First-principles data

Ag$_2$HgSnS$_4$ in I$\bar{4}$2m was studied in vdW-DF2, where its formation energy from the elements equals -0.29 eV per atom.

Within MACE-MPA-0 (machine-learned potential), Ni2AuAg3 in P4/mmm is found to have a single-crystal elastic constant C44 of 49.81 GPa, a Poisson's ratio ν$_H$ in the Hill approximation of 0.351, a v$_L$ (polycrystal) of 3.764 km/s, a shear sound speed (polycrystalline) of 1.805 km/s and a Debye temperature from elastic constants of 241.6 K.